compound & symmetry & system & theory & remark & E$_{form}$ [eV] \\
\hline
ZrNi12 & I4/mmm & neutral Ni vacancy (12-fold site), 26-atom cell, Zr-rich & r2SCAN+rVV10 & doubtful: it includes the strain energy of another functional's geometry & 1.38 \\
Al$_{2}$Ti$_{2}$GeO$_{9}$ & C2/m & Li$_{\mathrm{i}}^{0}$, supercell size: 56 atoms, reference: pure elements & HSE & - & -1.40 \\
BaAl2Ti2O8 & P-3 & neutral Ti-on-Al antisite, 26-atom cell, from the pure elements & MACE-MPA-0 (machine-learned potential) & - & 0.12 \\
CsLiTeCl$_{6}$ & P312 & V$_{\mathrm{Cl}}^{0}$, supercell size: 27 atoms, reference: pure elements & LAK & doubtful: it includes the strain energy of another functional's geometry & 1.91 \\
CsKCdSn & Amm2 & Cd$_{\mathrm{Sn}}^{0}$ (site 2 of 2), supercell size: 32 atoms, reference: pure elements & r²SCAN & - & 1.40 \\
Cd$_{2}$HgZn$_{3}$Se$_{6}$ & Cm & Hg$_{\mathrm{Cd}}^{0}$ (site 1 of 2), supercell size: 36 atoms, reference: pure elements & r²SCAN & - & 1.04 \\
Ba$_{2}$Au$_{6}$Ge$_{3}$ & P31m & Au$_{\mathrm{i}}^{0}$, supercell size: 33 atoms, reference: pure elements & HSE & doubtful: it includes the strain energy of another functional's geometry & -0.47 \\
Sc12TiIn3 & P4/mmm & neutral Ti-on-Sc antisite (site 3 of 5), 32-atom cell, from the pure elements & r2SCAN+rVV10 & - & 0.61 \\
ZrNb$_{2}$MoS$_{8}$ & P3m1 & V$_{\mathrm{S}}^{0}$ (site 6 of 8), supercell size: 36 atoms, reference: pure elements & rVV10 & - & 3.08 \\
La$_{3}$RhAl$_{3}$Ge$_{2}$ & P31m & V$_{\mathrm{La}}^{0}$, supercell size: 27 atoms, reference: pure elements & r2SCAN+SOC & - & 3.41 \\
Zr$_{2}$V$_{3}$W & R$\bar{3}$m & Vac$_{\mathrm{Zr}}^{0}$, supercell size: 24 atoms, reference: pure elements & r²SCAN & - & 4.78 \\
Sr$_{3}$Cu$_{2}$Zn$_{2}$As$_{4}$ & P$\bar{3}$m1 & V$_{\mathrm{As}}^{0}$ (4-fold site), supercell size: 33 atoms, reference: pure elements & HSE & doubtful: it includes the strain energy of another functional's geometry & 3.35 \\
TaPd7 & C2/m & neutral Pd vacancy (next to 12 Pd), 32-atom cell, Pd-rich & HSE & doubtful: it includes the strain energy of another functional's geometry & 1.54 \\
Mg$_{3}$Sc$_{3}$Rh$_{2}$ & P$\bar{6}$2m & V$_{\mathrm{Mg}}^{0}$, supercell size: 24 atoms, reference: pure elements & PET-OMat-S (machine-learned potential) & - & 1.08 \\
Pt$_{3}$TeS$_{2}$Se$_{3}$ & Cm & V$_{\mathrm{S}}^{0}$ (site 2 of 2), supercell size: 27 atoms, reference: pure elements & HSE06+D3(BJ) & doubtful: it includes the strain energy of another functional's geometry & 2.32 \\
Fe2GaAl & Pm-3m & neutral Al vacancy (site 2 of 2), 32-atom cell, from the pure elements & PET-OMat-S (machine-learned potential) & - & 1.98 \\
PbCd$_{2}$STe$_{2}$ & P3m1 & V$_{\mathrm{S}}^{0}$, supercell size: 24 atoms, reference: pure elements & PET-OMat-S (machine-learned potential) & - & 1.91 \\
Zr$_{2}$VS$_{4}$Te$_{2}$ & Cm & H$_{\mathrm{i}}^{0}$, supercell size: 27 atoms, reference: pure elements & r2SCAN+D3(BJ) & - & -0.28 \\
In$_{5}$Ga$_{2}$PSb$_{6}$ & Cm & Ga$_{\mathrm{In}}^{0}$ (site 1 of 5), supercell size: 42 atoms, reference: pure elements & r²SCAN & - & -0.03 \\
Ir$_{5}$Ge$_{7}$ & I4mm & Ir$_{\mathrm{Ge}}^{0}$ (site 3 of 3), Ge-rich limit, 36-atom supercell & vdW-DF-cx & doubtful: it includes the strain energy of another functional's geometry & 2.39 \\
PbSn$_{4}$S$_{5}$ & I4 & Sn$_{\mathrm{S}}^{0}$ (next to 1 Pb and 5 Sn), supercell size: 30 atoms, reference: pure elements & optB88-vdW & doubtful: it includes the strain energy of another functional's geometry & 2.80 \\
ScInGa$_{2}$O$_{6}$ & Cm & V$_{\mathrm{Ga}}^{0}$ (4-fold site), supercell size: 30 atoms, reference: pure elements & MACE-MPA-0+D3(BJ) (machine-learned potential) & - & 9.12 \\
Pt$_{3}$CuAl$_{6}$ & P3m1 & Pt$_{\mathrm{i}}^{0}$, supercell size: 40 atoms, reference: pure elements & r²SCAN & - & -1.61 \\
V$_{4}$Mo$_{5}$ & C2/m & Vac$_{\mathrm{V}}^{0}$ (site 1 of 2), V-rich limit, 36-atom supercell & r²SCAN & - & 3.83 \\